- ScH2F [P4/mmm]: PBE electron effective mass 1.05 m_e
- Sc3BN4 [Pm]: r²SCAN electron effective mass 0.89 m_e
- Zn2ScAl3O8 [Cm], lattice fixed to that of Zn2GaAl3O8: LDA electron effective mass 0.36 m_e
- Mg2GeO4 [P-3m1], uniaxial [11-20] strain of -1.6%: r²SCAN electron effective mass 0.40 m_e